Formula, Symmetry, Case, Functional, WF [eV]
InLiO, P4/mmm, "(110) surface, 6.2 Å film", DFT-LDA, 4.12